Computed values

HSE run on Hg3GaAsSCl4 [P63mc] finished: calculated smallest valence-to-conduction band separation at the same k-point = 3.93 eV
r²SCAN run on NbBi [P4/nmm] finished: theoretical density = 9.98 g/cc, atomization energy per atom = 4.40 eV/atom, total DOS at the Fermi energy = 0.53 per eV per atom